crystal  system  functional  remark  result
8-formula-unit perovskite BaTiO3 cell containing 1 Al and 1 Nb in place of Ti atoms  lowest-energy configuration found, relaxed to zero stress, space group Cm  HSE06 on r2SCAN+rVV10 geometries  not checked against measurements  calculated band gap 3.31 eV
La-substituted, O-deficient nonpolar orthorhombic HfO2 (Pbcn), with La on 6.25% of the cation sites, compensating vacancies on 1.56% and uncompensated vacancies on 1.56% of the O sites  zero external stress, random alloy modelled by one Hf30La2O62 SQS  DFT (PBEsol)  not checked against measurements  calculated band gap (counting any defect levels) 1.52 eV
wurtzite GaN alloyed with Li and Si at 2.08% and 4.17% of the cation sites, respectively  fully relaxed, one Ga45Si2LiN48 SQS, lowest unconstrained polarization switching pathway found for 48 f.u.  HSE06 on r2SCAN+rVV10 geometries  -  calculated band gap (at the transition state) 2.85 eV
wurtzite Al0.67Sc0.33N alloyed with Ca and Hf at 8.33% and 8.33% of the cation sites, respectively  fully relaxed, one Al24Sc16Hf4Ca4N48 SQS, lowest unconstrained polarization switching pathway found for 48 f.u.  HSE06 on r2SCAN+rVV10 geometries  -  calculated band gap (at the transition state) 2.57 eV
wurtzite ZnO with Cd on 25% of the cation sites  (0001) film at +3% biaxial strain, one quasi-random Zn36Cd12O48 cell, lowest unconstrained path found for polarization reversal in 48 formula units  HSE06 on r2SCAN+rVV10 geometries  -  calculated band gap (at the transition state) 2.08 eV
Y/Nb co-substituted Pca2₁ HfO2 (Y on 6.25% of cation sites, Nb on 6.25% of cation sites)  epitaxially strained to the (001) plane of the polar phase at 0% biaxial strain, in its own lowest-energy orientation, single Hf28Y2Nb2O64 SQS  HSE06 on r2SCAN+rVV10 geometries  not checked against measurements  calculated band gap (counting any defect levels) 4.66 eV
vacancy-compensated Zr-doped rocksalt ZnO (Zr on 2.08% and vacancies on 2.08% of all cation sites)  zero external stress, random alloy modelled by one Zn46ZrO48 SQS  HSE06 on r2SCAN+rVV10 geometries  this method missed its lab check  calculated band gap (counting any defect levels) 2.86 eV
rutile-type TiO2 with 2 La and 1 W substituted on the Ti sublattice per 16-formula-unit cell  lowest-energy configuration found, zero stress, space group P1  HSE06 on r2SCAN+rVV10 geometries  not checked against measurements; the rutile cell is partly reconstructed; the rutile cell can't hold a distortion that may lower it  calculated band gap 3.75 eV
wurtzite GaN alloyed with Mg and Ta at 16.7% and 8.33% of the cation sites, respectively  zero external stress, random alloy modelled by one Ga36Mg8Ta4N48 SQS  HSE06 on r2SCAN+rVV10 geometries  this method missed its lab check  calculated band gap (counting any defect levels) 3.03 eV
rutile-type TiO2 with 3 P and 1 Li substituted on the Ti sublattice per 16-formula-unit cell  lowest-energy configuration found, zero stress, space group P1  HSE06 on r2SCAN+rVV10 geometries  not checked against measurements; the rutile cell can't hold a distortion that may lower it  calculated band gap 3.87 eV
rock-salt MgO with 6 Be for Mg in 16 formula units  one quasi-random cell, stress-free, space group P1  HSE06 on r2SCAN+rVV10 geometries  not checked against measurements; the rock-salt cell is probably only metastable; the rock-salt cell is far from its ideal form  calculated band gap 5.42 eV
wurtzite GaN alloyed with Be and Ge at 16.7% and 16.7% of the cation sites, respectively  zero stress, single Ga32Be8Ge8N48 SQS, homogeneous polarization switching via the nonpolar h-BN-like phase  HSE06 on r2SCAN+rVV10 geometries  -  calculated band gap (at the transition state) 2.23 eV
perovskite phase of NaNbO3  stress-free, space group Cc  HSE06 on r2SCAN+rVV10 geometries  not checked against measurements  calculated band gap 4.30 eV
bilayer of GaSe-type Ga2SSe (Se-Ga-Ga-S from the bottom) on SnS2 in AbC AbbA stacking  atomic planes listed from the bottom, A/B/C for anions, layers strained to share one in-plane unit cell  DFT-LDA  not checked against measurements  calculated band gap 0.65 eV
(In, F) co-substituted perovskite BaZrO3 (1 In on Zr sites and 1 F on O sites per 8 formula units)  lowest in energy of the configurations tested, no applied stress, space group Pm  r2SCAN+rVV10  not checked against measurements; its symmetry isn't settled  calculated band gap 3.70 eV